LaIrPdGa2 [P4/nmm], (100) surface, 8.5 Å film | MS0 | density of states within about 0.2 eV of the Fermi energy 0.595 states/eV per atom
magnesium cyanamide [R-3m], As replacing C (As_{C}), 1 out of 8 | HSE06 | unit-cell parameter a 3.303 Å | lattice parameter c 14.36 Å | ⟨d⟩ from the doped site to its 2 NNs 1.668 Å | ΔV_atom/V_atom 3.632 %
Zr2Ti2CrN5 [I4/mmm], neutral vacancy on the N sublattice (V_{N}) (next to 1 Cr, 1 Ti and 4 Zr), simulation box of 50 atoms | r2SCAN+rVV10 | density of states within about 0.4 eV of the Fermi energy 0.366 states/eV per atom | spin polarisation in the vicinity of the Fermi level 5.41 % | net spin magnetic moment per cell 14.73 μ_B | maximum site-projected spin moment 2.819 μ_B
TaRuCo2(100) surface [I4/mmm], 7.4 Å slab | r2SCAN | workfunction 4.47 eV
Ag2Al [P4/nmm], (101) surface, 11.1 Å film | AM05 | workfunction 4.01 eV
Y2Pt [Pnma], Pd substituting for Pt, 1 in 8 | PBEsol | density of states within about 0.4 eV of the Fermi energy 0.935 states/eV per atom
Mg2TiCuZn2CdSi2 [Amm2] | rSCAN | density of states within about 0.4 eV of the Fermi energy 0.299 states/eV per atom
YRhPt [Imma], neutral Pt-on-Y antisite, 36-atom cell | r2SCAN | average outward relaxation of the first-neighbor shell around the defect -0.060 Å | maximum atomic displacement in the host lattice 0.447 Å
Sr3Zn3Al [P-1] | r2SCAN | density of states within about 0.4 eV of the Fermi energy 0.652 states/eV per atom
Ru4Cu3O12 [Im-3] | HISS+SOC | density of states within about 0.4 eV of the Fermi energy 0.216 states/eV per atom
In4AlP2Sb3 [Cm] | HSE06 | calculated lowest direct band-gap energy E_dir 0.544 eV
potassium dichloroiodate [R-3m], Te replacing I (Te_{I}), 1 out of 7 | rVV10 (remark: doubtful: it includes the strain energy of another functional's geometry) | substitutional energy 1.27 eV
alpha-tantalum hemicarbide [P-3m1] | MS-B86bl | density of states within about 0.4 eV of the Fermi energy 0.272 states/eV per atom
La2Cd2PSbO2 [P4mm], neutral antisite Cd on the Sb sublattice (Cd_{Sb}), vs. pure elements, 32 atoms/cell | HSE06 (remark: doubtful: it includes the strain energy of another functional's geometry) | E_f 1.73 eV
CdZnIn4O8 [R3m], neutral antisite Cd on the Zn sublattice (Cd_{Zn}), vs. pure elements, 56 atoms/cell | r2SCAN | E_f 0.67 eV
Cs2CaMnF6 [Fm-3m], Cl replacing F (Cl_{F}), 1 out of 18 | DD-r2SCANH | calculated largest spacing between adjacent energy levels near the Fermi level 8.683 eV | calculated energy gap between occupied and unoccupied states 8.683 eV | net spin magnetic moment per cell 15 μ_B | maximum site-projected spin moment 4.561 μ_B
C40 chromium disilicide [P6_222], vanadium replacing Cr, 1 out of 9 | r2SCAN | unit-cell parameter a 4.389 Å | lattice parameter c 6.304 Å | ⟨d⟩ from the doped site to its 10 NNs 2.512 Å | ΔV_atom/V_atom 0.919 %
SbTe [P-3m1] | B1WC (remark: doubtful) | calculated largest spacing between adjacent energy levels near the Fermi level 0.441 eV | calculated energy gap between occupied and unoccupied states 0.441 eV
InGaAl2N4(010) surface [C2/m], 6.0 Å slab | PBEsol | workfunction 4.70 eV
rocksalt tin selenide [Fm-3m], Ti replacing Sn (Ti_{Sn}), 1 out of 16 | PBEsol+DMFT | largest paramagnetic-state d-shell local moment at long times 2.177 μ_B | highest instantaneous on-site magnetic moment of the d electrons 2.414 μ_B
HfTiZnGa [I-4m2] | HSE06 (remark: doubtful: it includes the strain energy of another functional's geometry) | E_form -0.32 eV per atom
Y3AuAl3Si2(10-10) surface [P-62m], 6.0 Å slab | LDA | density of states within about 0.2 eV of the Fermi energy 0.313 states/eV per atom
MoPtNi2(100) surface [I-4m2], 5.4 Å slab | HSE06 | calculated E_gap 0.00 eV
BaSr3Bi2S [I4mm] | PET-OMat-S (machine-learned potential) | bulk modulus 30 GPa
Y4ZnAl3(110) surface [P4/mmm], 5.0 Å slab | LDA | workfunction 2.59 eV
Nb3N [Pnma], Ti replacing Nb (Ti_{Nb}) (14-fold site), 1 out of 24 | N12 | density of states within about 0.4 eV of the Fermi energy 0.588 states/eV per atom
Li2SrO2 [P-3m1] | rigid-ion Morse (force field) | bulk modulus 87 GPa
Hf4Zr2CO2 [C2/m] | PBEsol | volume 15.4 Å³/atom
Hf3MnIr2 [P4/mmm], neutral interstitial B (B_{i}), simulation box of 24 atoms | PBEsol | density of states within about 0.4 eV of the Fermi energy 0.548 states/eV per atom
Ag2CdSiS2Se2 [C2], As replacing Se (As_{Se}), 1 out of 8 | r2SCAN | unit-cell parameter a 13.06 Å | b 5.669 Å | lattice parameter c 5.681 Å | mean dopant–nearest-neighbour distance 2.329 Å | ΔV_atom/V_atom -0.257 %
Ba2ZnAl [R3m], Ga replacing Al (Ga_{Al}), 1 out of 7 | PBEsol | density of states within about 0.4 eV of the Fermi energy 1.112 states/eV per atom
ScSCl [Pmmn], atomically thin sheet, thickness 1 layer | rev-vdW-DF2 | ionisation energy 6.86 eV